Simulation summary

At the RPBE on rescaled rev-vdW-DF2 geometries level, substitutional Rh at the Nb site 0.7 Å below the Si-terminated NbSi$_2$(10$\bar{1}$2) surface (remark: the same calculation in rev-vdW-DF2 missed its lab check on pure metals) shows a reaction energy ΔE for host + Rh(s) → Rh-substituted host + Nb(s) of -0.33 eV and an impurity segregation energy, E(this site) − E(same site type 4.1 Å deep) of -1.15 eV.
According to r2SCAN, Bi substituting for Ni in amorphous Ni$_{50}$Ta$_{50}$ (averaged over sites) (remark: not checked against measurements; a learned potential made the glass; only 2 sites gave a value) has an E$_f$ of the substitutional defect relative to bulk Bi and bulk Ni of 2.56 eV.
According to r2SCAN, Be substituting for Ti in amorphous Ti$_{47}$N$_{33}$O$_{20}$ (averaged over sites) (remark: not checked against measurements; a learned potential made the glass) has an E$_f$ of the substitutional defect relative to bulk Be and bulk Ti of 1.81 eV.
At the BEEF-vdW on rescaled rev-vdW-DF2 geometries level, Rh in place of one Ta atom 2.2 Å below the Ta(110) surface (remark: the same calculation in rev-vdW-DF2 missed its lab check on pure metals) shows a reaction energy ΔE for host + Rh(s) → Rh-substituted host + Ta(s) of -0.84 eV and an impurity segregation energy, E(this site) − E(same site type 4.6 Å deep) of 0.46 eV.
According to r²SCAN+rVV10 on rescaled rev-vdW-DF2 geometries, Pt(111) with one top-layer Pt atom replaced by Ir (remark: the same calculation in rev-vdW-DF2 missed its lab check on pure metals) has a reaction energy ΔE for host + Ir(s) → Ir-substituted host + Pt(s) of 0.67 eV and an impurity segregation energy, E(this site) − E(same site type 4.6 Å deep) of 0.44 eV.
At the RPBE on rescaled rev-vdW-DF2 geometries level, substitutional Ru at the Si site 0.4 Å below the Sc-terminated ScSi(010) surface (in the c < a < b setting) (remark: the same calculation in rev-vdW-DF2 missed its lab check on pure metals) shows a reaction energy ΔE for host + Ru(s) → Ru-substituted host + Si(s) of 1.01 eV.
According to PBEsol on r²SCAN geometries, Pd substituting for Ru in amorphous Ru$_{50}$Ti$_{50}$ (averaged over sites) (remark: not checked against measurements; a learned potential made the glass) has an E$_f$ of the substitutional defect relative to bulk Pd and bulk Ru of -0.25 eV.
According to rev-vdW-DF2, the Nb_Co defect at a site 1.9 Å under the (0001) surface of ferromagnetically ordered Co (remark: this method missed its lab check on pure metals) has an E$_{sub}$ (Nb from Nb(s), Co to FM Co(s)) of 0.12 eV and an impurity segregation energy, E(this site) − E(same site type 4.0 Å deep) of -0.06 eV.
According to r²SCAN+rVV10 on rescaled rev-vdW-DF2 geometries, Pt in place of one Ti atom 1.1 Å below the Si/Ti-terminated Ti5Si3(0001) surface (remark: the same calculation in rev-vdW-DF2 missed its lab check on pure metals; the slab may have a lower magnetic state) has a reaction energy ΔE for host + Pt(s) → Pt-substituted host + Ti(s) of 0.07 eV and an impurity segregation energy, E(this site) − E(same site type 3.8 Å deep) of -0.06 eV.
According to PBEsol on r²SCAN geometries, B substituting for Ta in amorphous Ta$_4$N (averaged over sites) (remark: not checked against measurements; a learned potential made the glass) has an E$_f$ of the substitutional defect relative to bulk B and bulk Ta of 0.92 eV.
At the RPBE on rescaled rev-vdW-DF2 geometries level, niobium replacing one molybdenum atom 1.2 Å beneath the silicon-terminated (10$\bar{1}$1) face of hexagonal MoSi$_2$ (remark: the same calculation in rev-vdW-DF2 missed its lab check on pure metals) shows a reaction energy ΔE for host + Nb(s) → Nb-substituted host + Mo(s) of -0.11 eV and an impurity segregation energy, E(this site) − E(same site type 4.6 Å deep) of 0.04 eV.
At the RPBE on r²SCAN geometries level, Si substituting for Ru in amorphous Ru$_{50}$Zr$_{50}$ (averaged over sites) (remark: not checked against measurements; a learned potential made the glass) shows an E$_f$ of the substitutional defect relative to bulk Si and bulk Ru of -0.95 eV.
At the rev-vdW-DF2 level, Rh-substituted IrSi(011) (Si-terminated, one Si → Rh, site depth 4.5 Å) (unit cell with b < a < c) (remark: this method missed its lab check on pure metals; a whole plane shifted sideways, so it may depend on the slab's size) shows a reaction energy ΔE for host + Rh(s) → Rh-substituted host + Si(s) of 2.97 eV.
At the r2SCAN level, Ga substituting for Ti in amorphous TiN (averaged over sites) (remark: not checked against measurements; a learned potential made the glass) shows an E$_f$ of the substitutional defect relative to bulk Ga and bulk Ti of 3.37 eV.
At the r²SCAN+rVV10 on rescaled rev-vdW-DF2 geometries level, substitutional Cu at the Ni site 1.4 Å below the Al-terminated NiAl(100) surface (remark: the same calculation in rev-vdW-DF2 missed its lab check on pure metals; the clean slab may be magnetic) shows an E$_{sub}$ (Cu from Cu(s), Ni to FM Ni(s)) of 0.89 eV.
According to BEEF-vdW on rescaled rev-vdW-DF2 geometries, Ti in place of one Zr atom 4.3 Å below the Si-terminated ZrSi2(021) surface (axes c < a < b) (remark: the same calculation in rev-vdW-DF2 missed its lab check on pure metals) has a reaction energy ΔE for host + Ti(s) → Ti-substituted host + Zr(s) of 0.60 eV and an impurity segregation energy, E(this site) − E(same site type 4.6 Å deep) of 0.07 eV.
At the BEEF-vdW on rescaled rev-vdW-DF2 geometries level, Rh in place of one Si atom 5.0 Å below the Ni/Si-terminated NiSi(010) surface (axes b < a < c) (remark: the same calculation in rev-vdW-DF2 missed its lab check on pure metals) shows a reaction energy ΔE for host + Rh(s) → Rh-substituted host + Si(s) of 1.72 eV.
According to rev-vdW-DF2, Br substituted for one Si atom 5.1 Å below the Si-terminated C49-TiSi$_2$(021) surface (axes a < c < b) (remark: this method missed its lab check on pure metals; the real surface would probably be partly covered by its own adatoms) has a Br_Si defect formation energy with chemical potentials fixed by gas-phase HBr minus ½ H$_2$ for Br and the elemental solid for Si of 2.58 eV.
At the r²SCAN+rVV10 on rescaled rev-vdW-DF2 geometries level, B_Ti in TiSi(210) (Si/Ti-terminated, site depth 0.4 Å) (axis convention b < c < a, B does not stay on the substitutional site) (remark: the same calculation in rev-vdW-DF2 missed its lab check on pure metals) shows a substitution energy of B for Ti (B referenced to gas-phase BH$_3$ minus 3/2 H$_2$, Ti to solid Ti) of 1.58 eV and an impurity segregation energy, E(this site) − E(same site type 5.1 Å deep) of -1.49 eV.
At the BEEF-vdW on rescaled rev-vdW-DF2 geometries level, Zr in place of one Ni atom 4.0 Å below the ferromagnetic Ni(111) surface (remark: the same calculation in rev-vdW-DF2 missed its lab check on pure metals) shows an E$_{sub}$ (Zr from Zr(s), Ni to FM Ni(s)) of -0.87 eV.
At the rev-vdW-DF2 level, Mg-doped Ru(10$\bar{1}$1) (one substitutional dopant, site 2.3 Å below the surface) (remark: this method missed its lab check on pure metals) shows a reaction energy ΔE for host + Mg(s) → Mg-substituted host + Ru(s) of 0.72 eV and an impurity segregation energy, E(this site) − E(same site type 4.4 Å deep) of 0.10 eV.
According to r2SCAN, Ti substituting for Hf in amorphous Hf$_{41}$Si$_{11}$N$_{48}$ (averaged over sites) (remark: not checked against measurements; a learned potential made the glass) has an E$_f$ of the substitutional defect relative to bulk Ti and bulk Hf of 0.45 eV.
According to r2SCAN, B substituting for W in amorphous W$_{39}$Si$_{23}$N$_{38}$ (averaged over sites) (remark: not checked against measurements; a learned potential made the glass) has an E$_f$ of the substitutional defect relative to bulk B and bulk W of 0.58 eV.
According to r²SCAN+rVV10 on rescaled rev-vdW-DF2 geometries, Sc-substituted Al$_3$Ta(110) (Al-terminated, one Al → Sc, site depth 4.0 Å) (remark: the same calculation in rev-vdW-DF2 missed its lab check on pure metals) has a reaction energy ΔE for host + Sc(s) → Sc-substituted host + Al(s) of 0.83 eV.
At the BEEF-vdW on rescaled rev-vdW-DF2 geometries level, Ir_Si in CoSi(100) (Co/Si-terminated, site depth 3.0 Å) (remark: the same calculation in rev-vdW-DF2 missed its lab check on pure metals; the clean slab may be magnetic) shows a reaction energy ΔE for host + Ir(s) → Ir-substituted host + Si(s) of 2.42 eV.
According to RPBE on r²SCAN geometries, Hf substituting for Zr in amorphous Ru$_{50}$Zr$_{50}$ (averaged over sites) (remark: not checked against measurements; a learned potential made the glass; only 1 site gave a value) has an E$_f$ of the substitutional defect relative to bulk Hf and bulk Zr of -0.05 eV.
At the BEEF-vdW on rescaled rev-vdW-DF2 geometries level, Ir-substituted Al$_3$Ti(110) (Al-terminated, one Al → Ir, site depth 1.1 Å) (remark: the same calculation in rev-vdW-DF2 missed its lab check on pure metals) shows a reaction energy ΔE for host + Ir(s) → Ir-substituted host + Al(s) of -0.54 eV and an impurity segregation energy, E(this site) − E(same site type 4.0 Å deep) of -0.89 eV.
According to rev-vdW-DF2, a single H_N substitution 0.8 Å below the N-terminated (10$\bar{1}$1) surface of ε-TaN (H at the vacancy edge, cost of creating the vacancy included) (remark: this method missed its lab check on pure metals) has a substitution energy (H taken from gaseous ½ H2, N returned to gaseous NH3 minus 3/2 H2) of 1.35 eV and an impurity segregation energy, E(this site) − E(same site type 4.8 Å deep) of -1.65 eV.
According to PBEsol on r²SCAN geometries, Zn substituting for Ta in amorphous Ru$_{37}$Ta$_{37}$N$_{26}$ (averaged over sites) (remark: not checked against measurements; a learned potential made the glass; only 2 sites gave a value) has an E$_f$ of the substitutional defect relative to bulk Zn and bulk Ta of 1.91 eV.
At the PBEsol on r²SCAN geometries level, Au substituting for Ta in amorphous Ta$_4$N (averaged over sites) (remark: not checked against measurements; a learned potential made the glass) shows an E$_f$ of the substitutional defect relative to bulk Au and bulk Ta of 0.97 eV.
According to RPBE on r²SCAN geometries, V on Ta's site in amorphous Ta50Si20N30 (mean over sites) (remark: not checked against measurements; a learned potential made the glass) has an E$_f$ of the substitutional defect relative to bulk V and bulk Ta of 0.08 eV.
According to rev-vdW-DF2, Ga-for-Ti substitution at one site 2.2 Å below the TiN(100) surface (remark: this method missed its lab check on pure metals) has a substitution energy of Ga for Ti (Ga referenced to gas-phase GaH$_3$ minus 3/2 H$_2$, Ti to solid Ti) of 3.10 eV and an impurity segregation energy, E(this site) − E(same site type 4.2 Å deep) of 0.11 eV.